According to band alignment in G0W0 (on r²SCAN's bands), a (0001)-oriented surface of Cd3(OH)BrCl4 in R-3m, rhombohedral has an ionisation energy by G0W0 of 9.82 eV and an electron affinity by G0W0 of 6.79 eV.
According to DFT-r2SCAN, Mn2AlB in P-6m2, hexagonal has a net magnetic moment of 0.00 μB per atom.
At the r²SCAN+rVV10 level, lutetium(III) telluride in C2/m, monoclinic shows a net magnetic moment of 0.00 μB per atom.
According to DFT-r2SCAN, TaMoN in P4/nmm, tetragonal has a density of 13.06 g/cm³, an energy above competing phases of 19 meV/atom, a cohesive energy of 7.01 eV/atom and a states at Fermi level of 0.23 per eV per atom.
At the DFT-r2SCAN level, HfNbB4 in R-3m shows a net magnetic moment of 0.00 μB per atom.
At the DFT-r2SCAN level, Ti4Au2SiN2 in P63/mmc shows a density of 8.84 g/cm³, an energy above competing phases of 64 meV/atom, a cohesive energy of 5.56 eV/atom and a states at Fermi level of 0.52 per eV per atom.
According to an optimally tuned hybrid (PBE-based), Zn9Ge8Ta2O30 in R-3 has a tuned share of exact exchange at short range of 26.0 % and a spread of the Wannier function that it's tuned on of 0.99 Å².
At the a learned potential, on a structure that the potential relaxed and DFT didn't level, TlSeIO6 in P1, triclinic shows a volume by a learned potential, on a structure that it relaxed and DFT didn't of 14.78 Å³ per atom, a formation energy by a learned potential, on a structure that it relaxed and DFT didn't of -0.605 eV per atom and an energy above rivals by a learned potential, on a structure that it relaxed and DFT didn't of 56 meV per atom.
According to DFT-r2SCAN, a (02-1)-oriented surface of GdGa18B5N24 in P1, triclinic has a surface energy of 1.57 J/m².
According to DFT-r2SCAN, a (101)-oriented surface of Er2Pt9Ga3 in Cmcm, orthorhombic has a surface energy of 1.61 J/m².
According to DFT-r2SCAN, Ta3Ru12Ga10Ge in Amm2 has a volume of 14.1 Å³ per atom.
According to DFT-HSE06, Lu2Sn2O7 in Fd-3m has a theoretical least direct gap of 4.46 eV, a theoretical band gap with spin-orbit coupling of 4.44 eV, a density of 8.50 g/cm³ and an energy above competing phases of -21 meV/atom.